Calculated properties

r²SCAN run on TlI [Fm-3m] finished: mean electronic dielectric constant ε_∞ = 5.299, directionally averaged long-wavelength refractive index = 2.302, Δn (n_e − n_o) = 0.000 [experimental value: TlI (Cmcm): electronic permittivity 7.7 (square of refractive index, labelled sodium D line); TlI (β): refractive index 2.78 (at 750 nm)]
GGA-PBEsol run on hexagonal CuGeNS [P6₃mc, hexagonal] finished: lowest zone-center optical phonon frequency (negative if imaginary) = -179.7 cm^-1